Calculated properties

14H-silicon carbide / r2SCAN meta-GGA (remark: or more) / largest principal value of the conduction-band effective mass tensor 50 m0; vs measured: SiC (phase not stated): electron mass = 0.6 m_e
NH4Rb4Mn2Cl9 [I-4m2, #119] / r2SCAN+rVV10 (remark: or more) / largest principal value of the conduction-band effective mass tensor 50 m0 / highest hole effective mass in any crystal direction 50 m0